According to DFT-PBEsol, AlZrTaC<sub>3</sub> (C2/c) (remark: doubtful: it includes the strain energy of another functional's geometry) has an energy relative to the Imm2 order of 7.283 meV/atom. At the optB88-vdW level, GaAl<sub>2</sub>P<sub>3</sub> (Cm) (remark: doubtful: it includes the strain energy of another functional's geometry) shows an energy relative to the Imm2 order of -0.369 meV/atom. According to DFT (LDA), Ga2AlAs3 (Cc) (remark: doubtful: it includes the strain energy of another functional's geometry) has an energy relative to the Imm2 order of 0.026 meV/atom. According to PBE+D3, ordered In<sub>0.4</sub>Ga<sub>0.4</sub>Al<sub>0.2</sub>N (C222<sub>1</sub>) (remark: doubtful: it includes the strain energy of another functional's geometry) has an energy relative to the Imm2 order of -1.000 meV/atom. According to DFT-PBEsol, Ga<sub>3</sub>P<sub>2</sub>As (Cm) (chemically ordered, Cm) has an energy relative to the Imm2 order of 2.091 meV/atom. At the DFT-PBEsol level, AlScInN<sub>3</sub> (C2/c) (C2 atomic arrangement with 71% mixed pairs) shows an energy relative to the Imm2 order of -4.325 meV/atom. At the GFN1-xTB (tight binding) level, Ga<sub>2</sub>AlP<sub>3</sub> (Cm) shows an energy relative to the Imm2 order of 2.696 meV/atom. According to PET-OMat-S (machine-learned potential), ordered Ba<sub>0.5</sub>Sr<sub>0.5</sub>TiO<sub>3</sub> (Pmm2) has an energy relative to the Imm2 order of -2.649 meV/atom. At the LAK level, NaLaZr<sub>2</sub>O<sub>6</sub> (Pmma) (Pmma atomic arrangement with 67% mixed pairs) (remark: doubtful: it includes the strain energy of another functional's geometry) shows an energy relative to the Imm2 order of -8.340 meV/atom. According to DFT-HSE06, ordered Sr<sub>0.5</sub>Ca<sub>0.5</sub>SnO<sub>3</sub> (Pmma) (Pmma atomic arrangement with 33% mixed pairs) (remark: doubtful: it includes the strain energy of another functional's geometry) has an energy relative to the Imm2 order of 3.106 meV/atom. At the DFT-HSE06 level, GeSc<sub>2</sub>Se<sub>2</sub>Te<sub>2</sub> (C2) (remark: doubtful: it includes the strain energy of another functional's geometry) shows an energy relative to the Imm2 order of -6.636 meV/atom. According to GFN1-xTB (tight binding), In<sub>2</sub>GaN<sub>3</sub> (Cm) has an energy relative to the Imm2 order of 12.04 meV/atom. According to PBEsol+D3(BJ), In<sub>2</sub>GaAs<sub>3</sub> (Cm) (chemically ordered, Cm) has an energy relative to the Imm2 order of 6.351 meV/atom. According to DFT-PBE, LaLuAl2O6 (Pmma) (Pmma order with 33% unlike pairs) has an energy relative to the Imm2 order of 5.787 meV/atom. According to DFT-PBEsol, CdHgZnSe<sub>3</sub> (C222) has an energy relative to the Imm2 order of -0.221 meV/atom.